Computed values

1. bismuth scandium telluride BiSc3Te2 (Cmcm, no. 63), (011) face: r²SCAN+rVV10 E_surf 0.94 J/m²
2. MoGa2 intermetallic (Fddd, no. 70), (100) face: DFT (r2SCAN) E_surf 1.62 J/m²